Crystal, Space group, Case, Theory, Result
Ga3Al3P4As2, Pmm2, +2% uniaxial strain along [010], PBE, distance from gallium to the furthest atom in its first coordination sphere 2.464 Å; ⟨ε⊥⟩ -0.467 %
HfSTe3W, "P3m1, trigonal", -, rev-vdW-DF2, E_f -0.6 eV/atom